Simulation summary

## Zn₃Au₂Nb(101) (space group No. 123), 8.3 Å slab
PBEsol results
E_vac − E_F: 4.7 eV

## AlZr₃C₂ MAX phase, Sb(Zr) center (6-fold site), substituted fraction x = 1/18
LDA results
density of states within about 0.4 eV of the Fermi energy: 0.367 states/eV per atom

## SbAsSe (space group C2/m)
r2SCAN+D3(BJ) results
unit-cell parameter a: 5.732 angstrom
b lattice parameter: 5.574 angstrom
unit cell dimension c: 9.943 angstrom
mass density: 5.764 g/cm³
average nearest-neighbor distance: 2.571 angstrom
average nearest-neighbor distance around Sb (CN = 5): 2.844 angstrom

## CoHfSi (space group No. 62), neutral Si(Hf) center, relative to the pure elements, supercell of 24 atoms
r²SCAN results
E_form: 3.4 eV

## Mn₂CdBr₆, Se(Br) center in a sheet, substituted fraction x = 1/24
GAM results
total spin moment m_s of the cell: 39 μB
largest single-site spin moment (m_max): 4.528 μB

## Hf6PdAs2 (space group P31m), Zr substituting for Hf (4-fold site), 1 in 18
r²SCAN results
unit-cell parameter a: 7.499 angstrom
unit cell dimension c: 3.588 angstrom
mean dopant-site bond length (CN = 4): 2.744 angstrom
relative change in volume per atom: 0.244 %

## In₂La₆CO (space group No. 225), Zn(In) center, substituted fraction x = 1/8
LDA+U results
density of states within about 0.4 eV of the Fermi energy: 0.673 states/eV per atom

## Cu₂Ge₃O₈(100) (space group No. 12), 9.6 Å slab
r²SCAN results
remark: not the ground state
total magnetic moment per atom: 0.2 μ_B/atom

## LaPdHg (space group P-62m), (10-10) surface, 20.0 Å film
SCAN+rVV10 results
remark: doubtful: it includes the strain energy of another functional's geometry
surface energy γ: 1.3 J m-2

## AgZrPO5 (space group C2/c)
HSE06 results
unit-cell parameter a: 7.245 angstrom
b lattice parameter: 8.715 angstrom
unit cell dimension c: 7.673 angstrom

## LaRuGe (space group P4/nmm), (100) surface, 12.9 Å film
r2SCAN+SOC results
density of states within about 0.2 eV of the Fermi energy: 0.678 states/eV per atom

## HgCa₂I₄ (space group No. 166), neutral Ca(I) center (site 1 of 2), cell size N_atoms = 28
LDA results
remark: doubtful: the cells may differ in a second way, such as a distortion that only some of them made, so their differences needn't come from the stated change
calculated largest energy gap near the Fermi level: 1.321 eV

## InSc₂Y₃N₆(010) (space group No. 65), 14.2 Å slab
HSE06 results
conduction band minimum below the vacuum level: 2.5 eV

## ZnLaSi (space group No. 119)
r²SCAN results
unit-cell parameter a: 4.292 angstrom
unit cell dimension c: 14.58 angstrom

## Cd2HgSeTe2 (space group P3m1), neutral Cd vacancy (next to 4 Se), 36-atom cell
r2SCAN0 results
remark: doubtful: a hybrid seldom loses a moment, so this one has probably kept a false state from its start
calculated largest energy gap near the Fermi level: 1.069 eV
calculated energy gap between occupied and unoccupied states: 0.000 eV
total spin moment m_s of the cell: 0.000 μB
largest single-site spin moment (m_max): 0.095 μB

## Pd3Au5 (space group Cmmm)
PET-OMAD-S (machine-learned potential) results
modulus of rigidity (Hill average): 37.73 GPa
VRH Young's modulus: 105.6 GPa
ω_max(Γ) of the simulation cell: 185.5 cm^-1
ν_H: 0.399
polycrystalline longitudinal elastic wave velocity v_l: 3.644 km/s
transverse wave speed c_T in a polycrystalline solid: 1.492 km/s

## Al₂Ir₂Fe₂TiZr (space group No. 115), neutral Ir(Al) center (site 1 of 2), cell size N_atoms = 32
r²SCAN results
remark: doubtful
average outward displacement of the defect's nearest neighbors: 0.033 angstrom
max. displacement of host atoms: 0.074 angstrom

## antifluorite dimagnesium germanide(110) (space group No. 225), 11.2 Å slab
PBEsol results
valence band maximum below the vacuum level: 3.9 eV

## NbW₂TiSe₈ (space group No. 187), neutral V(W) center, relative to the pure elements, supercell of 36 atoms
optB88-vdW results
remark: doubtful: it includes the strain energy of another functional's geometry
E_form: 4.5 eV

## Ti2CF2, neutral Ti vacancy in a sheet, 45-atom cell
HSE06 results
density of states within about 0.4 eV of the Fermi energy: 0.218 states/eV per atom

## Al₂GaAs₂Sb (space group No. 44), In(Ga) center, substituted fraction x = 1/9
r²SCAN results
unit-cell parameter a: 4.135 angstrom
b lattice parameter: 12.42 angstrom
unit cell dimension c: 5.844 angstrom
mean dopant-site bond length (CN = 4): 2.673 angstrom
relative change in volume per atom: 0.791 %

## MoCo3Si5 (space group I-4m2), Ru substituting for Co (next to 8 Si), 1 in 12
r2SCAN+rVV10 results
density of states within about 0.4 eV of the Fermi energy: 0.289 states/eV per atom

## InZn₃Ca₄(100) (space group No. 139), 13.0 Å slab
HSE06 results
density of states within about 0.2 eV of the Fermi energy: 0.535 states/eV per atom

## NbTaSrBa₃O₉ (space group No. 156)
MACE-MPA-0 (machine-learned potential) results
remark: doubtful: the cell and its end members may not have kept one structure
ΔH_mix relative to Ba₃SrNb₂O₉ (P3̄m1) and Ba₃SrTa₂O₉ (P3̄m1): -0.911 meV atom⁻¹

## Al₃Ga₃N₅P (space group No. 8), C(N) center (site 1 of 5), substituted fraction x = 1/15
r²SCAN results
unit-cell parameter a: 12.26 angstrom
b lattice parameter: 3.200 angstrom
unit cell dimension c: 7.788 angstrom
mean dopant-site bond length (CN = 4): 1.971 angstrom
relative change in volume per atom: 0.293 %

## MgSc2N (space group P63/mmc), (10-10) surface, 8.3 Å film
LDA results
remark: doubtful: it includes the strain energy of another functional's geometry
surface energy γ: 1.6 J m-2

## HfGeSi₂O₈(100) (space group No. 35), 9.2 Å slab
PBEsol results
conduction band minimum below the vacuum level: 6.0 eV

## Ni₅CoFe₂ (space group No. 65)
MEAM (force field) results
transverse wave speed c_T in a polycrystalline solid: 3.281 km/s
Debye temperature (elastic): 486.6 K

## Fe₁₁Si₅ (space group No. 221)
OFR2 results
density of states within about 0.4 eV of the Fermi energy: 0.770 states/eV per atom
spin polarisation near the Fermi level: 40.38 %
largest single-site spin moment (m_max): 2.618 μB

## Ta3TiCu6Ga2 (space group Cm)
PBEsol results
remark: doubtful: it relaxed to a cell whose proportions differ from the given one's by over 8%
density of states within about 0.4 eV of the Fermi energy: 0.850 states/eV per atom
ΔH_mix relative to Ti₂Cu₃Ga (Cmmm) and Ta₂Cu₃Ga (Cmmm): 11.34 meV atom⁻¹

## LaBS3 (space group C2/m), Si substituting for B, 1 in 8
PET-OMAD-S (machine-learned potential) results
energy of substitution: -0.1 eV

## Ta3TiVC5 (space group R3m), neutral V-on-Ti antisite, 40-atom cell
r²SCAN results
density of states within about 0.4 eV of the Fermi energy: 0.339 states/eV per atom